Calculations on Mo2CrMn [#225] with PBEsol yield a compression modulus of 283 GPa. With SevenNet-0 (machine-learned potential), we obtain for AuRhSe2 [#194] a compression modulus of 87 GPa.